rev-vdW-DF2 run on Ta(NtBu)(NEt2)3 adsorbed on Mo(110), with half a layer of O in threefold hollows (2×1), not dissociated, surface concentration 0.55E14 cm-2 finished: shortest bond length between an Ta atom of the adsorbate and an O atom of the surface = 2.30 Å